Computed values

At the Stillinger-Weber (force field) level, Zn4SeS2Te [#82] shows a Voigt–Reuss–Hill shear modulus of 34.97 GPa, an aggregate Young's modulus Y (VRH) of 91.81 GPa, a maximum zone-centre phonon frequency ω_max of the modelled cell of 436.5 cm-1, an excess enthalpy over a mechanical mixture of I-42m Zn4Se3Te and I-42m Zn4S3Te of -0.059 meV/atom, a VRH Poisson's ratio of 0.313 and a polycrystalline longitudinal sound velocity of 5.149 km s⁻¹.
At the SevenNet-0 (machine-learned potential) level, TiNbNi2Zn2 [#164] shows a Voigt–Reuss–Hill shear modulus of 35.98 GPa, an aggregate Young's modulus Y (VRH) of 100.3 GPa, an elastic stiffness c11 of 250.9 GPa, an elastic stiffness c12 of 173.5 GPa, an elastic stiffness c13 of 113.2 GPa and an elastic stiffness c33 of 172.9 GPa.
At the PET-OMAD-S (machine-learned potential) level, ordered Ga0.25Al0.75Sb [#6] shows a Voigt–Reuss–Hill shear modulus of 26.46 GPa, an aggregate Young's modulus Y (VRH) of 67.51 GPa, a VRH Poisson's ratio of 0.276, an empirically estimated Vickers hardness of 3.995 GPa, a polycrystalline longitudinal sound velocity of 4.325 km s⁻¹ and a transverse wave speed c_T in a polycrystalline solid of 2.407 km s⁻¹.
According to MACE-MPA-0 (machine-learned potential), BeCuAgGeS4 [#82] has a Voigt–Reuss–Hill shear modulus of 25.46 GPa, an aggregate Young's modulus Y (VRH) of 68.07 GPa, an elastic stiffness c11 of 89.01 GPa, an elastic stiffness c12 of 58.55 GPa, an elastic stiffness c13 of 58.09 GPa and an elastic stiffness c33 of 98.46 GPa.
According to PET-OMat-S+D3(BJ) (machine-learned potential), La2SH4 [R-3m] has a Voigt–Reuss–Hill shear modulus of 44.51 GPa, an aggregate Young's modulus Y (VRH) of 111.5 GPa, an elastic stiffness c11 of 161.4 GPa, an elastic stiffness c12 of 51.58 GPa, an elastic stiffness c13 of 31.08 GPa and an elastic stiffness c33 of 131.5 GPa.
According to PET-OMAD-S (machine-learned potential), NbTa2W3 [#35] has a Voigt–Reuss–Hill shear modulus of 66.91 GPa, an aggregate Young's modulus Y (VRH) of 182.3 GPa, a VRH Poisson's ratio of 0.362, a polycrystalline longitudinal sound velocity of 4.297 km s⁻¹, a transverse wave speed c_T in a polycrystalline solid of 1.998 km s⁻¹ and a Debye temperature Θ_D from the average sound velocity of 262.5 K.
At the EAM (force field) level, Pt5Ag [#65] shows a Voigt–Reuss–Hill shear modulus of 63.75 GPa, an aggregate Young's modulus Y (VRH) of 177.0 GPa, a VRH Poisson's ratio of 0.389, a polycrystalline longitudinal sound velocity of 4.191 km s⁻¹, a transverse wave speed c_T in a polycrystalline solid of 1.789 km s⁻¹ and a Debye temperature Θ_D from the average sound velocity of 243.8 K.
According to PET-OMat-S (machine-learned potential), ScRhPt2 [#123] has a Voigt–Reuss–Hill shear modulus of 94.90 GPa, an aggregate Young's modulus Y (VRH) of 244.8 GPa, an elastic stiffness c11 of 279.6 GPa, an elastic stiffness c12 of 148.4 GPa, an elastic stiffness c13 of 151.1 GPa and an elastic stiffness c33 of 287.2 GPa.
At the PET-MAD-S 1.6 (machine-learned potential) level, Sc2LiGa3 [P3m1] shows a Voigt–Reuss–Hill shear modulus of 51.90 GPa, an aggregate Young's modulus Y (VRH) of 124.0 GPa, an elastic stiffness c11 of 141.4 GPa, an elastic stiffness c12 of 47.08 GPa, an elastic stiffness c13 of 30.77 GPa and an elastic stiffness c33 of 115.7 GPa.
According to MACE-MPA-0 (machine-learned potential), Ba2GaO3Cl [#129] has a Voigt–Reuss–Hill shear modulus of 35.37 GPa, an aggregate Young's modulus Y (VRH) of 89.37 GPa, an elastic stiffness c11 of 108.3 GPa, an elastic stiffness c12 of 68.56 GPa, an elastic stiffness c13 of 35.96 GPa and an elastic stiffness c33 of 84.44 GPa.
According to DFT (PBEsol), Rb2HgBr3Cl [#8] has a Voigt–Reuss–Hill shear modulus of 6.58 GPa, an aggregate Young's modulus Y (VRH) of 17.62 GPa, a VRH Poisson's ratio of 0.339, a polycrystalline longitudinal sound velocity of 2.455 km s⁻¹ and a transverse wave speed c_T in a polycrystalline solid of 1.212 km s⁻¹.
According to DFT (PBEsol), SrCd4Se2S3 [#71] has a Voigt–Reuss–Hill shear modulus of 31.47 GPa, an aggregate Young's modulus Y (VRH) of 81.95 GPa, a VRH Poisson's ratio of 0.302, a polycrystalline longitudinal sound velocity of 4.313 km s⁻¹ and a transverse wave speed c_T in a polycrystalline solid of 2.297 km s⁻¹.
According to SevenNet-0 (machine-learned potential), CaGa2SiP2N2 [#42] has a Voigt–Reuss–Hill shear modulus of 26.95 GPa, an aggregate Young's modulus Y (VRH) of 72.38 GPa, a maximum zone-centre phonon frequency ω_max of the modelled cell of 706.9 cm-1, a VRH Poisson's ratio of 0.343, a polycrystalline longitudinal sound velocity of 5.535 km s⁻¹ and a transverse wave speed c_T in a polycrystalline solid of 2.706 km s⁻¹.
According to MACE-MPA-0 (machine-learned potential), KNaAu2Te2 [#164] has a Voigt–Reuss–Hill shear modulus of 10.48 GPa, an aggregate Young's modulus Y (VRH) of 28.09 GPa, an elastic stiffness c11 of 81.25 GPa, an elastic stiffness c12 of 49.38 GPa, an elastic stiffness c13 of 7.93 GPa and an elastic stiffness c33 of 28.02 GPa.
At the DFT (PBEsol) level, Cs2Te5 [C2/m] shows a Voigt–Reuss–Hill shear modulus of 8.79 GPa, an aggregate Young's modulus Y (VRH) of 22.62 GPa, a VRH Poisson's ratio of 0.287, a polycrystalline longitudinal sound velocity of 2.347 km s⁻¹ and a transverse wave speed c_T in a polycrystalline solid of 1.284 km s⁻¹.
According to MACE-MPA-0+D3(BJ) (machine-learned potential), SbAlSe3 [#160] has a Voigt–Reuss–Hill shear modulus of 14.48 GPa, an aggregate Young's modulus Y (VRH) of 37.56 GPa, an elastic stiffness c11 of 72.39 GPa, an elastic stiffness c12 of 38.78 GPa, an elastic stiffness c13 of 13.59 GPa and an elastic stiffness c33 of 33.78 GPa.
At the PET-OMat-S (machine-learned potential) level, HfZrSbP [#160] shows a Voigt–Reuss–Hill shear modulus of 62.29 GPa, an aggregate Young's modulus Y (VRH) of 157.6 GPa, an elastic stiffness c11 of 174.5 GPa, an elastic stiffness c12 of 63.85 GPa, an elastic stiffness c13 of 90.50 GPa and an elastic stiffness c33 of 171.1 GPa.
According to DFT (PBEsol), RbKNaRhH6 [#156] has a Voigt–Reuss–Hill shear modulus of 9.11 GPa, an aggregate Young's modulus Y (VRH) of 22.33 GPa, a maximum zone-centre phonon frequency ω_max of the modelled cell of 1840 cm-1, an excess enthalpy over a mechanical mixture of P-3m1 K2NaRhH6 and P-3m1 Rb2NaRhH6 of 1.383 meV/atom, a VRH Poisson's ratio of 0.225 and a polycrystalline longitudinal sound velocity of 3.195 km s⁻¹.
At the PET-OMAD-S (machine-learned potential) level, Ba5Sb2P2 [#9] shows a Voigt–Reuss–Hill shear modulus of 14.11 GPa, an aggregate Young's modulus Y (VRH) of 36.88 GPa, a maximum zone-centre phonon frequency ω_max of the modelled cell of 267.8 cm-1, an excess enthalpy over a mechanical mixture of Cmce Ba5P4 and Cmce Ba5Sb4 of 27.65 meV/atom, a VRH Poisson's ratio of 0.307 and a polycrystalline longitudinal sound velocity of 3.133 km s⁻¹.
According to PET-OMat-S (machine-learned potential), YMoN3 [#40] has a Voigt–Reuss–Hill shear modulus of 55.58 GPa, an aggregate Young's modulus Y (VRH) of 146.2 GPa, a VRH Poisson's ratio of 0.315, a polycrystalline longitudinal sound velocity of 6.353 km s⁻¹, a transverse wave speed c_T in a polycrystalline solid of 3.302 km s⁻¹ and a Debye temperature Θ_D from the average sound velocity of 448.3 K.
At the PET-OMat-S+D3(BJ) (machine-learned potential) level, BaTiP2S8 [P-3] shows a Voigt–Reuss–Hill shear modulus of 26.41 GPa, an aggregate Young's modulus Y (VRH) of 64.62 GPa, an elastic stiffness c11 of 90.55 GPa, an elastic stiffness c12 of 16.65 GPa, an elastic stiffness c13 of 24.84 GPa and an elastic stiffness c33 of 47.94 GPa.
According to DFT (PBEsol), CsCdTlCl6 [#149] has a Voigt–Reuss–Hill shear modulus of 5.41 GPa, an aggregate Young's modulus Y (VRH) of 14.51 GPa, an elastic stiffness c11 of 28.70 GPa, an elastic stiffness c12 of 15.76 GPa and an elastic stiffness c13 of 10.71 GPa.
According to MACE-MPA-0 (machine-learned potential), ScMn2Si2 [#139] has a Voigt–Reuss–Hill shear modulus of 70.41 GPa, an aggregate Young's modulus Y (VRH) of 175.1 GPa, an elastic stiffness c11 of 162.8 GPa, an elastic stiffness c12 of 86.82 GPa, an elastic stiffness c13 of 71.64 GPa and an elastic stiffness c33 of 248.5 GPa.
At the MACE-MPA-0 (machine-learned potential) level, Sc3RhAl3Si2 [P-62m] shows a Voigt–Reuss–Hill shear modulus of 69.98 GPa, an aggregate Young's modulus Y (VRH) of 171.2 GPa, an elastic stiffness c11 of 179.9 GPa, an elastic stiffness c12 of 52.72 GPa, an elastic stiffness c13 of 70.58 GPa and an elastic stiffness c33 of 182.1 GPa.
At the PET-OMat-S (machine-learned potential) level, MgZn4SeTe4 [#160] shows a Voigt–Reuss–Hill shear modulus of 18.89 GPa, an aggregate Young's modulus Y (VRH) of 49.25 GPa, an elastic stiffness c11 of 70.76 GPa, an elastic stiffness c12 of 28.92 GPa, an elastic stiffness c13 of 23.88 GPa and an elastic stiffness c33 of 80.90 GPa.
According to PET-MAD-S 1.6 (machine-learned potential), SrLaPt2P2 [P-3m1] has a Voigt–Reuss–Hill shear modulus of 36.57 GPa, an aggregate Young's modulus Y (VRH) of 95.08 GPa, an elastic stiffness c11 of 149.1 GPa, an elastic stiffness c12 of 73.48 GPa, an elastic stiffness c13 of 45.10 GPa and an elastic stiffness c33 of 106.7 GPa.
At the PET-OMat-S (machine-learned potential) level, Lu2PdAg [#123] shows a Voigt–Reuss–Hill shear modulus of 32.78 GPa, an aggregate Young's modulus Y (VRH) of 86.62 GPa, an elastic stiffness c11 of 120.3 GPa, an elastic stiffness c12 of 61.73 GPa, an elastic stiffness c13 of 62.01 GPa and an elastic stiffness c33 of 114.2 GPa.
At the MACE-MPA-0 (machine-learned potential) level, YRuGa5 [#123] shows a Voigt–Reuss–Hill shear modulus of 49.22 GPa, an aggregate Young's modulus Y (VRH) of 123.0 GPa, an elastic stiffness c11 of 153.2 GPa, an elastic stiffness c12 of 31.46 GPa, an elastic stiffness c13 of 58.82 GPa and an elastic stiffness c33 of 132.8 GPa.
According to PET-OMat-S (machine-learned potential), RbNa2Sc3Se6 [#8] has a Voigt–Reuss–Hill shear modulus of 20.43 GPa, an aggregate Young's modulus Y (VRH) of 52.38 GPa, a VRH Poisson's ratio of 0.282, a polycrystalline longitudinal sound velocity of 4.096 km s⁻¹, a transverse wave speed c_T in a polycrystalline solid of 2.257 km s⁻¹ and a Debye temperature Θ_D from the average sound velocity of 254.3 K.
At the MACE-MPA-0 (machine-learned potential) level, NaSr2SbO [#123] shows a Voigt–Reuss–Hill shear modulus of 30.95 GPa, an aggregate Young's modulus Y (VRH) of 75.31 GPa, an elastic stiffness c11 of 84.45 GPa, an elastic stiffness c12 of 29.09 GPa, an elastic stiffness c13 of 24.31 GPa and an elastic stiffness c33 of 75.68 GPa.
At the SevenNet-l3i5 (machine-learned potential) level, MnSi2 [#123] shows a Voigt–Reuss–Hill shear modulus of 32.81 GPa, an aggregate Young's modulus Y (VRH) of 93.66 GPa, an elastic stiffness c11 of 234.6 GPa, an elastic stiffness c12 of 221.5 GPa, an elastic stiffness c13 of 178.3 GPa and an elastic stiffness c33 of 306.3 GPa.
According to DFT (PBEsol), Ga2AsBi [#122] has a Voigt–Reuss–Hill shear modulus of 30.17 GPa, an aggregate Young's modulus Y (VRH) of 76.11 GPa, an elastic stiffness c11 of 81.50 GPa, an elastic stiffness c12 of 38.37 GPa, an elastic stiffness c13 of 39.58 GPa and an elastic stiffness c33 of 80.02 GPa.